Simulation summary

Q: What does Stillinger-Weber (force field) give for Zn2Hg3SeTe4 (#5)?
A: The bulk elastic modulus is 50 GPa.

Q: What does DFT-PBEsol give for Zr2Pt3Si4(1 1 0) surface (#64) (7.6-Å-thick slab)?
A: The workfunction is 4.56 eV.

Task: estimate the DFT-PBEsol result for V2AlN (#166).
Answer: atomic volume 11.6 Å3/atom

Q: What does DFT-r2SCAN give for neutral manganese on the germanium site (MnGe) in Mn2CuGe (#123) (32-atom simulation cell)?
A: The avg. 1NN radial relaxation around the defect (+ outward, − inward) is 0.001 Å and the displacement d_max of the most displaced host atom is 0.023 Å.

Task: estimate the DFT-r2SCAN result for neutral silicon on the germanium site (Si_Ge) in VW2GeSi5 (#107) (36-atom simulation cell).
Answer: N(E) within ~0.4 eV of EF 0.245 states/eV per atom

Task: estimate the vdW-DF-cx result for a neutral Cu vacancy (site 4 of 4) in Pt2NiCu5 (Pmmm) (32-atom cell).
Answer: N(E) within ~0.4 eV of EF 0.945 states/eV per atom

Q: What does HISS give for an iridium substitutional on copper (IrCu) in CuC2N3 (#63) (x_Ir = 16.7%)?
A: The theoretical electronic gap between occupied and empty levels is 1.844 eV, the net spin magnetic moment per cell is 2 μ_B and the maximum local spin moment is 1.077 μ_B.

Q: What does DFT-r2SCAN give for a neutral Ga vacancy (site 3 of 6) in InGa6Sb7 (P1) (28-atom cell, from the pure elements) (remark: doubtful)?
A: The defect formation enthalpy ΔHf is 2.41 eV.

Task: estimate the DFT-r2SCAN result for Mg2RuIn(0001) surface (#194) (4.2-Å-thick slab).
Answer: average nearest-neighbor distance 2.741 Å, slab thickness between the outermost nuclei 2.815 Å and minimum interatomic distance 2.668 Å

Q: What does DFT-PBEsol give for Y8InGa3O2 (#6)?
A: The atomic volume is 24.0 Å3/atom.

Task: estimate the DFT-r2SCAN result for Nb2CN(1 0 0) surface (#44) (6.0-Å-thick slab).
Answer: N(E) within ~0.2 eV of EF 0.638 states/eV per atom

Q: What does PBEsol+DMFT give for LaCoPdP2 (#129)?
A: The theoretical bandgap energy is 0.00 eV.

Q: What does DFT-PBEsol give for Fe3PtNi4 (#65)?
A: The enthalpy of formation is -0.09 eV per atom.

Task: estimate the r2SCAN+D3(BJ) result for a two-dimensional (2D) nanosheet of ScSiSe3 (#148) (thickness 1 layer) (remark: doubtful).
Answer: hole effective mass (harmonic mean over directions) 0.321 m₀

Q: What does rVV10 give for HfZr3S8 (#10)?
A: The atomic volume is 23.0 Å3/atom.

Task: estimate the DFT-HSE06 result for Rb2TeCl4Br2 (#139).
Answer: atomic volume 33.7 Å3/atom

Task: estimate the mBEEF result for a neutral Ir vacancy in Ir3Si7 (Im-3m) (40-atom cell, Ir-rich) (remark: doubtful: it includes the strain energy of another functional's geometry).
Answer: defect formation enthalpy ΔHf 5.71 eV

Q: What does MACE-MPA-0 (machine-learned potential) give for the (11-20) surface of RbLi2BiCl6 (R-3) (9.9 Å film) (remark: doubtful: the cell's symmetry or starting geometry may have kept it from a lower structure)?
A: The surface energy γ is 0.17 J m-2.

Q: What does DFT-HSE06 give for the (001) surface of NdY3S6 (P21/m) (10.6 Å film) (remark: doubtful)?
A: The theoretical bandgap energy is 2.47 eV.

Q: What does WC give for a film with its surfaces parallel to the (010) planes of SrWO4 (with a thickness of about 12 Å, orientation given in the ordered crystal's own axes)?
A: The ionization potential is 6.68 eV.

Q: What does DFT-PBEsol give for Ag2Cu7 (#71)?
A: The atomic volume is 12.6 Å3/atom.

Q: What does DFT-r2SCAN give for Nb4AlB (P4/mcc)?
A: The enthalpy of formation is -0.42 eV per atom.

Task: estimate the MVS result for MoRu7 (P-6m2).
Answer: N(E) within ~0.2 eV of EF 0.888 states/eV per atom

Task: estimate the r2SCAN50 result for a neutral sulfur vacancy (VS) (site 2 of 6) in NaYP2S6 (#2) (40-atom simulation cell).
Answer: theoretical largest energy gap near the Fermi level 5.919 eV and theoretical electronic gap between occupied and empty levels 5.919 eV

Q: What does optB88-vdW give for SrRhIrGe2 (#22)?
A: The N(E) within ~0.4 eV of EF is 0.321 states/eV per atom.

Task: estimate the DFT-HSE06 result for Zr3Se2(1 0 0) surface (#139) (7.3-Å-thick slab).
Answer: workfunction 3.46 eV

Q: What does DFT-PBEsol give for a tellurium substitutional on selenium (TeSe) (next to 1 Ag, 2 Sc and 1 Zr) in ScAgZrSe4 (#74) (1 out of 32)?
A: The theoretical electronic gap between occupied and empty levels is 0.105 eV.

Q: What does DFT-PBEsol give for RbCaCl3(11-20) surface (#161) (11.3-Å-thick slab)?
A: The ionization potential is 7.08 eV.

Q: What does PET-MAD-S 1.6 (machine-learned potential) give for a thallium substitutional on indium (TlIn) in LaInPo2 (#38) (1 out of 6)?
A: The substitution energy E_sub is 0.04 eV.

Task: estimate the DFT-PBEsol result for a neutral platinum vacancy (VPt) in PtCuAl2 (#225) (32-atom simulation cell).
Answer: N(E) within ~0.4 eV of EF 0.237 states/eV per atom

Q: What does DFT-PBEsol give for SrZnSb2 (I4/mmm)?
A: The Voigt–Reuss–Hill shear modulus is 24.08 GPa, the VRH Young's modulus is 60.85 GPa, the second-order elastic constant C11 is 94.16 GPa, the second-order elastic constant C12 is 38.18 GPa, the second-order elastic constant C13 is 23.84 GPa and the second-order elastic constant C33 is 50.36 GPa.

Task: estimate the PET-OMat-S+D3(BJ) (machine-learned potential) result for a vanadium substitutional on chromium in Rb2NaCrCl6 (#225) (1 out of 4).
Answer: substitution energy E_sub -0.30 eV